First-principles data

Q: What does r²SCAN give for Rb2PtH6 in P-3m1?
A: The heat of formation is -0.43 eV atom⁻¹.

Task: estimate the r²SCAN result for Ba3CaNd8Pd4O20 in Aea2 (spin-unpolarized).
Answer: heat of formation -2.85 eV atom⁻¹

Q: What does r²SCAN+rVV10 give for ceria (CeO2) in Fm-3m?
A: The heat of formation is -3.77 eV atom⁻¹.
As measured, it has a formation enthalpy of -1089 kJ/mol (fluorite, 298 K).

Q: What does r²SCAN give for SrNiN in P42/mmc (spin-unpolarized)?
A: The heat of formation is -0.64 eV atom⁻¹.

Task: estimate the r²SCAN result for Mg2Rh2Al in I4/mmm.
Answer: heat of formation -0.75 eV atom⁻¹

Task: estimate the r²SCAN result for DyPaO4 in P4/mmm.
Answer: heat of formation -4.04 eV atom⁻¹

Task: estimate the r²SCAN result for RaSrNi2Si2 in Pmc21.
Answer: heat of formation -0.47 eV atom⁻¹

Q: What does r²SCAN give for ThNi2Al3 in P6/mmm?
A: The heat of formation is -0.67 eV atom⁻¹.